Simulation summary

Calculations on Cs₂NiFeO₄ (Cmc2₁) with r2SCAN+rVV10 yield a theoretical density of 4.95 g/cc, an E_compound − E_competing phases of 44 meV atom⁻¹ and a cohesive energy (E_coh) of 4.41 eV atom⁻¹.